Q: What does PBEsol ΔSCF on r²SCAN+rVV10 geometries give for a C atom (bonded to 3 H and Si; one of 2 alike) of intact adsorbed SiMe2(NMe2)2 on bare Mo(110) (coverage 0.89 per nm²) (remark: not checked against measurements; at best metastable, as a reacted form is lower; the hole is probably overscreened in this small cell)?
A: The binding-energy shift ΔEB of the C 1s level from that of C bound to 3 H and Si in gaseous (CH3)2Si[N(CH3)2]2 after addition of the adsorbate-free surface's work function φ is -0.22 eV.

Task: estimate the HSE06 ΔSCF on r²SCAN+rVV10 geometries result for a C atom (in C3H9HfO3; bonded to 3 H and O; one of 3 alike) of the adsorbed product of the step O-H* + Hf(OMe)4 → O-Hf(OMe)3* + MeOH on α-cristobalite SiO₂ (101) with silanol number αOH = 4.9 nm⁻² (single silanols) (coverage 0.61 per nm²) (remark: not checked against measurements; the product may have lower forms).
Answer: C 1s core-electron binding energy shift (ΔCEBE) from C bonded to 3 H and O in an isolated Hf(OMe)4 molecule 0.03 eV

Q: What does r²SCAN ΔSCF on r²SCAN+rVV10 geometries give for a C atom (in C9H17HfN2O3; bonded to 2 H, N and O) of the adsorbed product of the step O-Hf(C5H5)(NMe2)2* + O3 → O-Hf(C5H5)(NMe2)(NMeCH2-OOOH)* (earlier: HfCp(NMe2)3 binds at O-H and loses NMe2 as HNMe2) on hydroxylated monoclinic HfO₂ (1̄11) facet with 2.3 terminal OH and 2.3 μ-OH groups per nm² (coverage 0.76 per nm²) (remark: not checked against measurements; the product may have lower forms)?
A: The C 1s CLS (reference: C bonded to 3 H and 1 N in CpHf(NMe2)3 gas) is 1.31 eV, the initial-state C 1s CLS (ref.: C bonded to 3 H and N in gas-phase HfCp(NMe2)3) is 2.53 eV and the C 1s XPS shift, final-state part (ref. C bonded to 3 H and 1 N in HfCp(NMe2)3 gas) is -1.22 eV.

Q: What does PBEsol ΔSCF on r²SCAN+rVV10 geometries give for a C atom (bonded to 3 H and F) of intact adsorbed CH3F on amorphous Al2O3 with 7.2 OH per nm² (coverage 0.90 per nm²) (remark: not checked against measurements; one small patch, and a learned potential made the glass; the surface is metastable, as it has a lower form; less sure, as electrons probably drifted into a level that the hole pulls down)?
A: The C 1s CLS (reference: C bonded to 3 H and F in CH₃F gas) is -0.51 eV.

Task: estimate the HSE06 ΔSCF on r²SCAN+rVV10 geometries result for a C atom (bonded to O and Cr; one of 5 alike) of intact adsorbed Cr(CO)6 on pristine p(2×2)-reconstructed Si(100) with buckled dimers (coverage 0.85 per nm²) (remark: not checked against measurements; less sure, as electrons probably drifted into a level that the hole pulls down).
Answer: C 1s binding energy shift relative to C bonded to O and Cr in gas-phase Cr(CO)₆ -1.56 eV

Task: estimate the r²SCAN ΔSCF on r²SCAN+rVV10 geometries result for a C atom (in C2H5; bonded to 2 H and C, and to 3 W of the surface) of reacted EtI (split into C2H5 (on W) and I (on W)) on bare W(110) slab (coverage 0.88 per nm²) (remark: not checked against measurements; other products may be lower).
Answer: core-level C 1s binding-energy shift (relative to C bonded to 2 H, C and I in gaseous EtI, after adding the adsorbate-free surface's work function) -1.76 eV, initial-state part of the C 1s shift (relative to C bonded to 2 H, C and I in gaseous EtI, after adding the adsorbate-free surface's work function) 1.21 eV and final-state (screening) part of the C 1s shift (relative to C bonded to 2 H, C and I in gaseous EtI, after adding the adsorbate-free surface's work function) -2.97 eV

Task: estimate the HSE06 ΔSCF on r²SCAN+rVV10 geometries result for a C atom (bonded to O and 2 C) of intact adsorbed hexafluoroacetylacetone (enol) on β-Si3N4(0001) with 6.0 NH2 and 6.0 NH per nm² (coverage 0.67 per nm²) (remark: not checked against measurements; at best metastable, as a reacted form is lower).
Answer: C 1s ΔBE (ref. C in gas-phase hfacH, bonded to O and 2 C, bonds to non-H atoms 1.23, 1.43 and 1.54 Å) -4.39 eV

Q: What does PBEsol ΔSCF on r²SCAN+rVV10 geometries give for a C atom (bonded to H and 2 C; one of 4 alike) of intact adsorbed MgCp2 on bare Ir(111) slab (coverage 0.98 per nm²) (remark: not checked against measurements; partly dissociated, with a bond stretched by over 18%)?
A: The core-level C 1s binding-energy shift (relative to C bonded to H, 2 C and Mg in gaseous MgCp2, after adding the adsorbate-free surface's work function) is -0.55 eV.

Task: estimate the RPBE ΔSCF on r²SCAN+rVV10 geometries result for a C atom (in C2H4; bonded to 2 H and C, and to 2 Ru of the surface; one of 2 alike) of the adsorbed product of the step Et* → CH2=CH2* + H* (earlier: Et is adsorbed alone) on bare Ru(0001) slab (coverage 0.99 per nm²) (remark: not checked against measurements; the product may have lower forms).
Answer: C 1s CLS (reference: C bonded to 3 H and C in C₂H₆ gas, adsorbate-free surface WF added) -1.50 eV

Task: estimate the r²SCAN ΔSCF on r²SCAN+rVV10 geometries result for a C atom (bonded to 4 C) of intact adsorbed tBuCOOH on bare TiN(100) (coverage 0.86 per nm²) (remark: not checked against measurements; at best metastable, as a reacted form is lower; the hole is probably overscreened in this small cell).
Answer: core-level C 1s binding-energy shift (relative to C bonded to 4 C in gaseous tBuCOOH, after adding the adsorbate-free surface's work function) -2.35 eV and final-state (screening) part of the C 1s shift (relative to C bonded to 4 C in gaseous tBuCOOH, after adding the adsorbate-free surface's work function) -1.88 eV

Task: estimate the PBEsol ΔSCF on r²SCAN+rVV10 geometries result for a C atom (bonded to 3 H and N; one of 8 alike) of intact adsorbed Sn(NMe2)4 on bare Rh(111) slab (coverage 1.01 per nm²) (remark: not checked against measurements; partly dissociated, with a bond stretched by over 18%; at best metastable, as a reacted form is lower; the hole is probably overscreened in this small cell; a charge-transfer final state, so the main line may lie higher).
Answer: C 1s BE shift vs. C bonded to 3 H and N in Sn(NMe2)4(g) (WF of adsorbate-free surface added) -0.50 eV